{"compound": "Au2TeS", "space_group": "#8", "method": "HISS", "calculated band gap by HISS [eV]": 0.29, "calculated excess of the least direct gap over the band gap by HISS [eV]": 1.46}
{"compound": "defect chalcopyrite HgGa2Se4", "space_group": "#82", "method": "HISS", "calculated band gap by HISS [eV]": 2.20, "calculated excess of the least direct gap over the band gap by HISS [eV]": 0.00, "lab value": "band gap = 1.95 eV (single crystal, photoelectric measurements)"}